First-principles data

B dopant at a symmetric tilt grain boundary in bcc W (Σ17, boundary plane (530), rotation axis [001]), interstitial, 3.42 solute atoms per nm² / r2SCAN + Landauer transport (remark: this method missed its lab check on pure metals' clean boundaries; the solute changed the boundary's structure; the functionals differ widely on the added resistance; may not be converged) / ΔRA relative to the clean boundary -0.12 fΩ m² / AR 1.42 fΩ m² / electron reflection coefficient R (mean) 54.4 % / area-normalized Landauer conductance 0.3824 ×10¹⁵ S/m²
the reaction CH3CH2I* → CH3CHI* + H* on Mo(110) precovered with 2.7 CH2CHCH2 per nm², 1.12 nm² cell / harmonic transition-state theory on r2SCAN+rVV10//rev-vdW-DF2 (remark: the same calculation in rev-vdW-DF2 missed its lab check on clean surfaces' barriers; the barrier may be too high, as the path starts above the reactants' lowest state; any barrier to entering the layer is left out; may be too fast, as any rise to the separated fragments isn't counted; a reactant or product has no intact minimum; further bonds break past the saddle) / log10 of the probability of reaction per impinging gas molecule at 300 °C, provided the layer does not block it -0.3
a-InGaO (In:Ga = 2:1), O atom (bonded to 4 In at 2.13 to 2.23 Å), defect-free, quenched sample 7 / r2SCAN meta-GGA (remark: such values missed their lab check; a learned potential made the glass) / ¹⁷O QCC (C_Q) -2.47 MHz / asymmetry parameter of the nuclear quadrupole interaction 0.57
α-cristobalite SiO2(101) with 4.9 single silanols per nm², band of the rock of CH3 bonded to N (the 2nd highest in wavenumber of 3 such; 3 modes per cell) at the reacting site after the step O-H* + HfCp(NMe2)3 → O-Hf(NMe2)3* + CpH, 1.6 nm² cell / r2SCAN+rVV10 (remark: not checked against measurements; the product may have lower forms) / IR band intensity per simulation cell (electric field along the surface normal) 4.4 km/mol
clean wurtzite ZnO(10-10), Zr atom (in C9H17N2Zr; bonded to 2 N and 5 C, and to 2 O of the surface) of the adsorbed product of the step ZrCp(NMe2)3 → Zr(C5H5)(NMe2)2* + NMe2*, coverage 0.75 per nm² / r2SCAN on r2SCAN+rVV10 geometries (remark: the product may have lower forms) / Bader charge on Zr in the ground state 2.39 e / final-state Bader charge of Zr, including the core-hole charge 2.28 e / extra electrons in the adsorbate's Bader volumes with the core hole relative to the ground state (overestimate of charge transfer) 0.46
a-InGaZnO (In:Ga:Zn = 2:3:1), Ga atom (bonded to 4 O; to 5 O without the defect; 2.37 Å from the defect) at an O vacancy holding one H (charge +1; as H on metal; the missing O was bonded to 2 In and 2 Ga; nearest metals Ga at 1.9 Å, Ga at 2.4 Å, In at 2.4 Å, In at 2.8 Å and In at 3.4 Å) / r2SCAN meta-GGA (remark: such values missed their lab check; a learned potential made the glass) / gallium-71 quadrupolar coupling C_Q 15.0 MHz / asymmetry parameter of the nuclear quadrupole interaction 0.68
tetragonal SrTiO3(001) exposing a bare SrO surface plane, etch step CCl4(g) → CCl3 (on 1 Sr) + Cl (on 2 Sr), where the CCl3 is held only through its Cl, with no bond from its C to the surface (CCl4 breaking its C-Cl bond), 1.21 nm² cell / transition-state theory on r2SCAN+rVV10 (remark: not checked against measurements; a structure isn't fully relaxed; the path was followed in a higher electronic state) / base-10 logarithm of the forward rate per unoccupied site in s⁻¹, from the gas at 1 Torr, 250 °C -1.8 / base-10 logarithm of the forward rate per unoccupied site in s⁻¹, from the gas at 1 Torr, 600 °C 0.1 / log10 k_ads→TS (s⁻¹) at 25 °C, adsorbed state as reactant -5.5 / log10 k_ads→TS (s⁻¹) at 250 °C, adsorbed state as reactant 2.7 / log10 k_ads→TS (s⁻¹) at 600 °C, adsorbed state as reactant 7.0
baddeleyite-type hafnia, La–W complex (La_Hf–W_Hf), charge -1, spin 1, about C1 symmetry, nucleus: Hf with 7 O at 1.98 to 2.35 Å, 3.46 Å from the atom with the most spin / DD-PBE0 on HSE06 geometries / atomic spin population (Voronoi partitioning) 0.013 electrons
N dangling bond (backed by two Si) with added H near the interface of SiO2 on Si3N4 (model 2), 2.9 Å into the amorphous Si3N4 from interface 2 / r2SCAN meta-GGA (remark: one site in one model; this method missed its lab check) / d(N-H), q = 0 1.008 angstrom / harmonic N-H stretch frequency at charge 0 3592 cm⁻¹ / anharmonic N–H stretching frequency, charge state 0 3443 cm⁻¹ / harmonic ν(N-D) at q = 0 2625 cm⁻¹ / anharmonic N-D stretch wavenumber at charge state 0 2545 cm⁻¹
SiMe3(NMe2) adsorbed on fluorinated MgO(111), with 13.1 bridging F per nm², coverage 1.09 per nm², intact / RPBE-D3//r2SCAN+rVV10 (remark: not checked against measurements) / ΔE_ads (negative means binding) -0.55 eV
gaseous Rh(PF3)2, name: bis(trifluorophosphine)rhodium / G0W0@ωB97X-D3(BJ)//ωB97X-D3(BJ) (remark: not checked against measurements) / EB of occupied level 1 (numbered from the HOMO, degenerate levels grouped) 8.0 eV / EB of occupied level 2 (numbered from the HOMO, degenerate levels grouped) 8.3 eV / EB of occupied level 3 (numbered from the HOMO, degenerate levels grouped) 8.6 eV / EB of occupied level 4 (numbered from the HOMO, degenerate levels grouped) 9.2 eV / EB of occupied level 5 (numbered from the HOMO, degenerate levels grouped) 9.6 eV / EB of occupied level 6 (numbered from the HOMO, degenerate levels grouped) 10.3 eV
Si vacancy with added 4 H near the interface of SiO2 on the polar faces of 4H-SiC, 0.7 Å into the 4H-SiC from interface 1, the Si face, (0001), of 4H-SiC against SiO2 / HSE06 hybrid DFT (remark: one site in one model; one charge is only metastable; its depth differs with its charge; this method missed its lab check) / position of the +1/0 charge transition level relative to the valence-band maximum of 4H-SiC -3.34 eV